Si–O scission (cluster: Si(CH<sub>3</sub>)<sub>2</sub>(OH)-OSi(OH)<sub>3</sub>, model for: low-k OSG, etchant: aq. H<sub>2</sub>F<sub>3</sub>⁻) (3 further explicit waters, etchant at 1 mol/L, associative path) was studied in B3LYP-D4/C-PCM (remark: this method missed its lab check), where its Gibbs free energy at 25 °C of the upper point relative to the lower point (points taken from the ωB97M-V barrier) equals 84.9 kJ mol⁻¹.

Within B3LYP-D4/C-PCM, the scission of the B–O bond in the borosilicate glass model cluster B(OH)<sub>2</sub>-OSi(OH)<sub>3</sub> by aqueous HF<sub>2</sub>⁻ (1 further explicit water, etchant at 1 mol/L, associative path) (remark: this method missed its lab check; with so few waters the barrier may be far off) is found to have a Gibbs free energy at 25 °C of the upper point relative to the lower point (points taken from the ωB97M-V barrier) of 46.4 kJ mol⁻¹.

the aqueous cleavage of the Si-H bond of SiH3-H by OH⁻ with N(CH3)4⁺ (3 further explicit waters, etchant at 1 mol/L, its parts already together, associative path) was studied in B3LYP-D4/C-PCM (remark: this method missed its lab check; rough, as its top isn't a saddle), where its Gibbs free energy at 25 °C of the upper point relative to the lower point (points taken from the ωB97M-V barrier) equals 67.2 kJ mol⁻¹.

the aqueous Cd(OH)(H<sub>2</sub>O)<sub>2</sub>-SeH + HF reaction (Cd–Se cleavage, CdSe cluster model) (3 further explicit waters, etchant at 1 mol/L, a path on which the metal first binds the new group) was studied in B3LYP-D4/C-PCM (remark: this method missed its lab check; the metal has fewer neighbors than in many solids, so may react far more easily than its film; the metal may hold too few waters; ωB97M-V's barriers on metals are below measured ones), where its Gibbs free energy at 25 °C of the upper point relative to the lower point (points taken from the ωB97M-V barrier) equals 67.9 kJ mol⁻¹.

Within B3LYP-D4/C-PCM, the reaction of the H<sub>2</sub>PO<sub>4</sub>⁻ anion with MoO<sub>2</sub>(OH)–OMoO<sub>2</sub>OH (model compound for MoO<sub>3</sub>) that cleaves the Mo–O linkage in water (3 further explicit waters, etchant at 1 mol/L, a path on which the metal first binds the new group) (remark: this method missed its lab check; the metal has fewer neighbors than in many solids, so may react far more easily than its film; the metal may hold too few waters; ωB97M-V's barriers on metals are below measured ones; forms with a further bridge, which can be much lower, were left out) is found to have a Gibbs free energy at 25 °C of the upper point relative to the lower point (points taken from the ωB97M-V barrier) of 42.2 kJ mol⁻¹.

Si–C bond cleavage in the SiC or SiCO cluster model SiF<sub>3</sub>-CH<sub>2</sub>Si(OH)<sub>3</sub> by F⁻ in aqueous solution (3 further explicit waters, etchant at 1 mol/L, associative path) was studied in B3LYP-D4/C-PCM (remark: this method missed its lab check), where its Gibbs free energy at 25 °C of the upper point relative to the lower point (points taken from the ωB97M-V barrier) equals 141.8 kJ mol⁻¹.

Within B3LYP-D4/C-PCM, aqueous germanium–hydrogen bond oxidation in the Ge(GeH<sub>3</sub>)(SiH<sub>3</sub>)<sub>2</sub>–H cluster model of SiGe with HO<sub>2</sub>⁻ as the oxidizing agent (3 further explicit waters, etchant at 1 mol/L, one-step oxidation) (remark: this method missed its lab check; ωB97M-V's barriers for Ge and SiGe are far above those from measured etch rates) is found to have a Gibbs free energy at 25 °C of the upper point relative to the lower point (points taken from the ωB97M-V barrier) of 100.7 kJ mol⁻¹.

the aqueous SiF<sub>3</sub>-OSi(OH)<sub>3</sub> + H<sub>3</sub>PO<sub>4</sub> reaction (Si–O cleavage, SiO<sub>2</sub> cluster model) (6 further explicit waters, etchant at 1 mol/L, associative path) was studied in B3LYP-D4/C-PCM (remark: this method missed its lab check; a lower path may exist), where its Gibbs free energy at 25 °C of the upper point relative to the lower point (points taken from the ωB97M-V barrier) equals 23.6 kJ mol⁻¹.

Within B3LYP-D4/C-PCM, the breaking of the Ge-O bond in a cluster model of GeO<sub>2</sub>, Ge(OGeH<sub>3</sub>)<sub>2</sub>(OH)-OGeH<sub>3</sub>, by aqueous H<sub>2</sub>O<sub>2</sub> along a pathway that preserves the latter's O-O bond (3 further explicit waters, etchant at 1 mol/L, associative path) (remark: this method missed its lab check) is found to have a Gibbs free energy at 25 °C of the upper point relative to the lower point (points taken from the ωB97M-V barrier) of 59.6 kJ mol⁻¹.

the aqueous cleavage of the Si-Si bond of SiH2F-SiH3 (a cluster model of silicon) by HF with H3O⁺ (3 further explicit waters, etchant at 1 mol/L, its parts already together, associative path) was studied in B3LYP-D4/C-PCM (remark: this method missed its lab check), where its Gibbs free energy at 25 °C of the upper point relative to the lower point (points taken from the ωB97M-V barrier) equals 136.4 kJ mol⁻¹.

Within B3LYP-D4/C-PCM, the aqueous cleavage of the Si-O bond of SiF2-O in the ring SiF2O(SiH2O) (a cluster model of strained SiO2) by HF with H3O⁺ (3 further explicit waters, etchant at 1 mol/L, its parts already together, associative path) (remark: this method missed its lab check; rough, as its top isn't a saddle) is found to have a Gibbs free energy at 25 °C of the upper point relative to the lower point (points taken from the ωB97M-V barrier) of 23.6 kJ mol⁻¹.

the aqueous cleavage of the Ge-Ge bond of GeH2(GeH3)-GeH3 (a cluster model of germanium) by OH⁻ (2 further explicit waters, etchant at 1 mol/L, direct path with no adduct) was studied in B3LYP-D4/C-PCM (remark: this method missed its lab check; ωB97M-V's barriers for Ge and SiGe are far above those from measured etch rates), where its Gibbs free energy at 25 °C of the upper point relative to the lower point (points taken from the ωB97M-V barrier) equals 96.7 kJ mol⁻¹.

Si–O bond cleavage in water of the SiON model cluster Si(NH<sub>2</sub>)<sub>3</sub>–OSiH<sub>3</sub> by HF with added H<sub>3</sub>PO<sub>4</sub> (3 further explicit waters, etchant at 1 mol/L, its parts already together, associative path) was studied in B3LYP-D4/C-PCM (remark: this method missed its lab check; probably overstates the barrier, as another protonated group would leave first; a deeper minimum may come first, from which it would be higher), where its Gibbs free energy at 25 °C of the upper point relative to the lower point (points taken from the ωB97M-V barrier) equals 92.3 kJ mol⁻¹.

the aqueous cleavage of the Si-N bond of Si(OPO(OH)2)(OH)2-NHSiH3 (a cluster model of nitride in phosphoric acid) by HF with HCl (3 further explicit waters, etchant at 1 mol/L, its parts already together, associative path) was studied in B3LYP-D4/C-PCM (remark: this method missed its lab check; ωB97M-V's Si-N barriers are far below those from measured etch rates), where its Gibbs free energy at 25 °C of the upper point relative to the lower point (points taken from the ωB97M-V barrier) equals 20.2 kJ mol⁻¹.

Within B3LYP-D4/C-PCM, the oxidation of the Si–H bond in the silicon cluster model Si(SiH<sub>3</sub>)<sub>3</sub>–H by HO<sub>2</sub>⁻ in aqueous solution (2 further explicit waters, etchant at 1 mol/L, multistep oxidation) (remark: this method missed its lab check) is found to have a Gibbs free energy at 25 °C of the upper point relative to the lower point (points taken from the ωB97M-V barrier) of 89.2 kJ mol⁻¹.

Within B3LYP-D4/C-PCM, the aqueous cleavage of the Ge-F bond of Ge(OH)3-F by H3PO4 (3 further explicit waters, etchant at 1 mol/L, associative path) (remark: this method missed its lab check) is found to have a Gibbs free energy at 25 °C of the upper point relative to the lower point (points taken from the ωB97M-V barrier) of 35.1 kJ mol⁻¹.

the aqueous-phase reaction Si(C<sub>6</sub>H<sub>5</sub>)(OH)<sub>2</sub>-OSiH<sub>3</sub> + HF breaking the Si-O bond (cluster model of a low-k film or silane monolayer) (3 further explicit waters, etchant at 1 mol/L, associative path) was studied in B3LYP-D4/C-PCM (remark: this method missed its lab check), where its Gibbs free energy at 25 °C of the upper point relative to the lower point (points taken from the ωB97M-V barrier) equals 59.2 kJ mol⁻¹.

Within B3LYP-D4/C-PCM, the oxidation of the Ge–Si bond in SiGe (modeled by the cluster GeH(OH)<sub>2</sub>-SiH<sub>3</sub>) by H<sub>2</sub>O<sub>2</sub> combined with NH<sub>3</sub> in aqueous solution (3 further explicit waters, etchant at 1 mol/L, its parts already together, multistep oxidation) (remark: this method missed its lab check; ωB97M-V's barriers for Ge and SiGe are far above those from measured etch rates) is found to have a Gibbs free energy at 25 °C of the upper point relative to the lower point (points taken from the ωB97M-V barrier) of 43.9 kJ mol⁻¹.

the aqueous cleavage of the Si-N bond of Si(NHSiH3)2(NH2)-NH2 (a cluster model of silicon nitride) by HF with H3O⁺ (3 further explicit waters, etchant at 1 mol/L, its parts already together, associative path) was studied in B3LYP-D4/C-PCM (remark: this method missed its lab check; rough, as its top isn't a saddle; ωB97M-V's Si-N barriers are far below those from measured etch rates), where its Gibbs free energy at 25 °C of the upper point relative to the lower point (points taken from the ωB97M-V barrier) equals 29.7 kJ mol⁻¹.

the oxidation of the Si–H bond in the silicon cluster model SiH(SiH<sub>3</sub>)(OH)–H by HO<sub>2</sub>⁻ in aqueous solution (3 further explicit waters, etchant at 1 mol/L, multistep oxidation) was studied in B3LYP-D4/C-PCM (remark: this method missed its lab check), where its Gibbs free energy at 25 °C of the upper point relative to the lower point (points taken from the ωB97M-V barrier) equals 59.9 kJ mol⁻¹.

the aqueous cleavage of the Si-O bond of Si(OH)3-OAl(OH)3⁻ (a cluster model of a silicate of Al) by water (helped by H3PO4) (3 further explicit waters, etchant at 1 mol/L, associative path) was studied in B3LYP-D4/C-PCM (remark: this method missed its lab check; the metal has fewer neighbors than in many solids, so may react far more easily than its film; the metal may hold too few waters; forms with a further bridge, which can be much lower, were left out), where its Gibbs free energy at 25 °C of the upper point relative to the lower point (points taken from the ωB97M-V barrier) equals 77.0 kJ mol⁻¹.

cleavage of the Si–C bond in Si(OH)<sub>3</sub>-CH<sub>3</sub>, a molecular model of low-k organosilicate glass, by aqueous HF (1 further explicit water, etchant at 1 mol/L, associative path) was studied in B3LYP-D4/C-PCM (remark: this method missed its lab check), where its Gibbs free energy at 25 °C of the upper point relative to the lower point (points taken from the ωB97M-V barrier) equals 184.5 kJ mol⁻¹.

Within B3LYP-D4/C-PCM, Si–O scission (cluster: Si(OSiH<sub>3</sub>)(CH<sub>3</sub>)<sub>2</sub>-OSiH<sub>3</sub>, model for: low-k SiCOH, etchant: aq. F⁻) (3 further explicit waters, etchant at 1 mol/L, associative path) (remark: this method missed its lab check) is found to have a Gibbs free energy at 25 °C of the upper point relative to the lower point (points taken from the ωB97M-V barrier) of 98.6 kJ mol⁻¹.

Within B3LYP-D4/C-PCM, the aqueous oxidation of the Si-Ge bond of SiH2-Ge on an edge of a ten-atom cage cut from silicon and capped with H, as on a (100) face, with Si elsewhere (a cluster model of SiGe) by H2O2 (3 further explicit waters, etchant at 1 mol/L, multistep oxidation) (remark: this method missed its lab check; ωB97M-V's barriers for Ge and SiGe are far above those from measured etch rates) is found to have a Gibbs free energy at 25 °C of the upper point relative to the lower point (points taken from the ωB97M-V barrier) of 124.8 kJ mol⁻¹.